Relaxed structures from a DFT study of Sn on As's site in Al4Sb3As (P-43m)

They can include metastable forms and reference structures, such as a clean host or a free molecule. Learned potentials proposed many of the starting structures, and made any amorphous part.

A periodic cell (Al24As5Sb18Sn, charge +1, net moment 2 μB), relaxed in DD-RSH-CAM:
48
Lattice="-6.0351 -6.0351 6.0351 -6.0351 6.0351 6.0351 -6.0351 0 -12.0703" pbc="T T T"
Al -7.457 1.419 -7.479
Sb -9.016 -2.991 -6.078
As -6.016 -0.015 -6.043
Sb -8.997 2.987 -6.036
Al -7.473 -1.431 -4.586
Al -10.615 1.464 -4.604
Al -4.604 1.462 -4.607
Al -10.466 -4.447 -4.44
Sb -15.007 0.019 -3.087
Sb -3.055 -0.035 -3.06
Sb -12.088 -2.992 -2.992
Sb -9.061 0.008 -3.033
Sb -12.054 3.019 -3.014
Al -16.482 -1.527 -1.584
Al -4.611 -1.462 -1.462
Al -7.485 1.447 -1.463
Al -10.611 -1.42 -1.433
Al -13.496 1.432 -1.445
Al -10.61 4.574 -1.437
Sb -9.057 -3.013 -0.003
As -12.063 0.008 0.016
As -6.043 -0.007 -0.028
Sb -9.046 3.003 -0.003
Al -13.493 -1.458 1.443
Al -7.494 -1.429 1.432
Al -4.614 1.431 1.421
Al -7.48 4.579 1.434
Al -10.614 1.451 1.454
Al -1.621 -1.511 1.586
Sb -12.063 -3.018 3.02
Sb -6.017 -3.007 2.997
Sb -15.046 -0.036 3.048
Sb -9.044 0.009 3.024
Sb -12.079 3.011 3.006
Sb -6.036 3.006 2.989
Sb -3.088 0.033 3.069
Al -7.665 -4.45 4.466
Al -10.639 -1.42 4.577
Al -4.621 -1.44 4.61
Al -13.506 1.467 4.604
Al -7.477 1.465 4.586
As -12.084 0.002 6.036
As -6.03 0.022 6.026
Sb -9.085 3.003 6.021
Sn -6.008 5.981 5.996
Sb -9.104 -2.972 6.064
Al -7.441 -1.438 7.441
Al -10.634 1.423 7.481

A periodic cell (Al24As5Sb18Sn, net moment 1 μB), relaxed in DD-RSH-CAM:
48
Lattice="-6.0351 -6.0351 6.0351 -6.0351 6.0351 6.0351 -6.0351 0 -12.0703" pbc="T T T"
Al -10.509 4.474 -7.569
Al -7.448 1.413 -7.499
Sb -8.996 -2.951 -6.064
As -5.986 0.003 -6.042
Sb -8.997 2.954 -6.042
Al -7.451 -1.409 -4.592
Al -10.619 1.452 -4.589
Al -4.571 1.462 -4.587
Al -10.543 -4.41 -4.538
Sb -12.087 -2.963 -2.986
Sb -6.038 -3.011 -3.025
Sb -15.062 0 -3.041
Sb -9.05 0.004 -3.019
Sb -3 -0.001 -3.01
Sb -12.077 2.97 -2.986
Al -4.577 -1.466 -1.456
Al -7.479 1.456 -1.461
Al -10.619 4.571 -1.463
Al -10.623 -1.416 -1.425
Al -13.52 1.419 -1.424
Sb -9.05 -3.003 -0.004
As -12.077 -0.001 0.033
As -6.026 0 -0.044
Sb -9.053 3.012 -0.005
Al -13.524 -1.465 1.445
Al -7.476 -1.415 1.417
Al -4.581 1.42 1.415
Al -10.624 1.455 1.452
Al -7.483 4.569 1.452
Sb -12.066 -3.012 3.016
Sb -6.012 -2.963 2.976
Sb -15.101 -0.001 2.999
Sb -9.052 0.003 3.008
Sb -3.039 -0.001 3.03
Sb -6.026 2.969 2.975
Al -7.558 -4.41 4.527
Al -10.649 -1.411 4.581
Al -4.593 -1.416 4.593
Al -13.53 1.461 4.579
Al -7.483 1.452 4.579
As -12.116 0 6.032
As -6.033 0.013 6.03
Sb -9.106 2.953 6.032
Sn -6.031 5.964 6.03
Sb -9.102 -2.952 6.054
Al -7.471 -1.415 7.468
Al -10.654 1.411 7.488
Al -7.593 4.473 7.557

A periodic cell (Al24As5Sb18Sn, charge -1), relaxed in DD-RSH-CAM:
48
Lattice="-6.0351 -6.0351 6.0351 -6.0351 6.0351 6.0351 -6.0351 0 -12.0703" pbc="T T T"
Al -7.464 1.425 -7.516
As -6.012 0.004 -6.067
Sb -9.013 2.976 -6.056
Sb -9.021 -2.974 -6.031
Al -7.454 -1.42 -4.605
Al -10.623 1.462 -4.593
Al -4.595 1.458 -4.622
Al -10.557 -4.502 -4.518
Al -13.571 4.508 -4.53
Sb -3.045 0.016 -3.061
Sb -12.062 -2.965 -2.984
Sb -6.04 -3.009 -3.015
Sb -15.055 -0.012 -3.035
Sb -9.055 -0.001 -3.031
Sb -12.086 2.97 -2.976
Al -4.563 -1.456 -1.463
Al -7.484 1.458 -1.476
Al -10.611 4.572 -1.465
Al -10.632 -1.409 -1.422
Al -13.525 1.422 -1.41
As -6.028 0.007 -0.058
Sb -9.051 -2.99 -0.003
As -12.075 0.004 0.049
Sb -9.052 3.006 -0.004
Al -7.468 -1.408 1.412
Al -4.576 1.423 1.401
Al -13.537 -1.458 1.456
Al -10.62 1.458 1.468
Al -7.492 4.571 1.456
Sb -12.062 -3.01 3.009
Sb -6.039 -2.965 2.972
Sb -15.058 0.014 3.049
Sb -9.046 0.001 3.018
Sb -3.044 -0.014 3.021
Sb -6.018 2.97 2.966
Al -7.543 -4.503 4.506
Al -4.527 4.509 4.518
Al -10.646 -1.419 4.596
Al -4.597 -1.438 4.594
Al -13.509 1.457 4.614
Al -7.478 1.461 4.585
Sn -6.031 -6.023 6.028
Sb -9.08 -2.977 6.019
As -6.033 0.009 6.03
Sb -9.088 2.975 6.046
As -12.092 0.002 6.058
Al -7.468 -1.439 7.464
Al -10.637 1.424 7.505

A periodic cell (Al24As5Sb18Sn, charge +2, net moment 1 μB), relaxed in DD-RSH-CAM with forces of up to 0.14 eV/Å left:
48
Lattice="-6.0351 -6.0351 6.0351 -6.0351 6.0351 6.0351 -6.0351 0 -12.0703" pbc="T T T"
Al -7.455 1.373 -7.454
Sb -8.987 -2.974 -6.148
As -5.995 -0.017 -6.026
Sb -8.974 2.969 -6.021
Al -7.467 -1.433 -4.586
Al -10.612 1.454 -4.6
Al -4.601 1.474 -4.592
Al -10.156 -4.163 -4.172
Sb -14.99 0.046 -3.102
Sb -12.148 -3.005 -2.995
Sb -3.062 -0.056 -3.037
Sb -9.064 -0.007 -3.033
Sb -12.043 3.008 -3.007
Sb -6.029 3.015 -2.998
Al -16.382 -1.562 -1.617
Al -7.505 1.449 -1.466
Al -4.645 -1.457 -1.443
Al -10.61 -1.441 -1.439
Al -13.447 1.398 -1.445
Al -10.623 4.561 -1.413
Sb -9.058 -3.022 -0.004
As -12.034 -0.001 0.027
As -6.066 0.007 -0.022
Sb -9.044 3.008 0.006
Al -13.455 -1.473 1.428
Al -7.511 -1.426 1.426
Al -4.646 1.435 1.428
Al -7.485 4.584 1.438
Al -10.598 1.455 1.47
Al -1.69 -1.578 1.664
Sb -6.025 -2.988 2.988
Sb -9.046 0.002 3.035
Sb -12.087 3.008 3.009
Sb -6.054 3.027 3.024
Sb -15.025 -0.093 3.061
Sb -3.115 0.051 3.079
Al -7.75 -4.341 4.407
Al -10.657 -1.408 4.584
Al -4.651 -1.421 4.607
Al -13.506 1.462 4.61
Al -7.491 1.458 4.598
Sn -6.27 5.73 5.757
As -12.096 0.001 6.048
As -6.032 0.035 6.032
Sb -9.113 2.994 6.021
Sb -9.143 -2.949 6.093
Al -7.447 -1.423 7.418
Al -10.664 1.414 7.487

A periodic cell (Al24As5Sb18Sn, charge +1), relaxed in DD-RSH-CAM with forces of up to 0.11 eV/Å left:
48
Lattice="-6.0351 -6.0351 6.0351 -6.0351 6.0351 6.0351 -6.0351 0 -12.0703" pbc="T T T"
Al -7.627 -1.579 -10.443
Al -7.47 1.371 -7.472
Sb -8.995 -2.967 -6.147
As -6.002 -0.008 -6.029
Sb -8.979 2.947 -6.017
Al -7.465 -1.435 -4.58
Al -10.626 1.446 -4.59
Al -4.594 1.459 -4.586
Al -10.219 -4.216 -4.239
Sb -12.159 -3.005 -3.015
Sb -9.064 -0.007 -3.03
Sb -3.041 0.002 -3.028
Sb -12.056 2.967 -2.967
Sb -6.029 3.014 -3.005
Al -16.436 -1.547 -1.532
Al -7.494 1.452 -1.464
Al -10.615 -1.449 -1.446
Al -4.597 -1.446 -1.45
Al -13.472 1.379 -1.441
Al -10.634 4.547 -1.409
Sb -9.066 -3.019 -0.006
As -12.053 -0.022 0.029
As -6.041 0.022 -0.033
Sb -9.041 3.006 0.015
Al -13.476 -1.489 1.436
Al -7.5 -1.401 1.4
Al -4.61 1.456 1.424
Al -10.611 1.448 1.461
Al -7.498 4.592 1.462
Sb -6.051 -2.951 2.945
Sb -9.049 0.01 3.022
Sb -12.074 3.011 3.016
Sb -6.041 3.031 3.025
Sb -15.049 -0.091 3.054
Sb -3.086 0.022 3.051
Al -7.6 -4.389 4.484
Al -10.661 -1.401 4.578
Al -4.653 -1.418 4.573
Al -13.517 1.465 4.605
Al -7.493 1.467 4.592
Sn -6.264 5.82 5.828
Sb -9.131 -2.946 6.039
As -12.107 -0.002 6.046
As -6.039 0.024 6.027
Sb -9.107 2.984 6.041
Al -7.487 -1.417 7.416
Al -10.673 1.422 7.489
Sb -8.998 0.019 9

A periodic cell (Al24As5Sb18Sn, charge +1), relaxed in DD-RSH-CAM:
48
Lattice="-6.0351 -6.0351 6.0351 -6.0351 6.0351 6.0351 -6.0351 0 -12.0703" pbc="T T T"
Al -7.617 -1.574 -10.446
Al -7.472 1.371 -7.471
Sb -9.001 -2.969 -6.144
As -5.998 -0.005 -6.035
Sb -8.985 2.952 -6.024
Al -7.464 -1.431 -4.595
Al -10.62 1.447 -4.588
Al -4.595 1.469 -4.598
Al -10.199 -4.183 -4.203
Sb -15.031 0.017 -3.07
Sb -12.161 -2.996 -3.003
Sb -6.047 -3.016 -3.018
Sb -9.061 -0.015 -3.029
Sb -3.055 -0.001 -3.039
Sb -12.059 2.962 -2.966
Al -16.453 -1.544 -1.538
Al -7.496 1.454 -1.47
Al -4.597 -1.451 -1.447
Al -10.624 -1.442 -1.44
Al -13.475 1.377 -1.433
Al -10.633 4.551 -1.416
Sb -9.059 -3.011 -0.012
As -12.049 -0.013 0.039
As -6.046 0.017 -0.042
Sb -9.043 3.007 0.011
Al -13.478 -1.485 1.431
Al -7.495 -1.403 1.402
Al -4.611 1.44 1.418
Al -10.612 1.458 1.467
Al -7.499 4.585 1.464
Sb -6.046 -2.956 2.948
Sb -12.062 -3.017 3.029
Sb -9.051 0.005 3.017
Sb -6.036 3.012 3.014
Sb -15.041 -0.084 3.058
Sb -3.085 0.018 3.053
Al -7.609 -4.399 4.474
Al -10.656 -1.404 4.584
Al -4.656 -1.416 4.58
Al -13.505 1.458 4.614
Al -7.498 1.466 4.59
Sn -6.279 5.808 5.805
Sb -9.129 -2.957 6.044
As -6.041 0.032 6.03
Sb -9.104 2.982 6.048
As -12.103 -0.009 6.057
Al -7.483 -1.417 7.414
Al -10.669 1.419 7.493
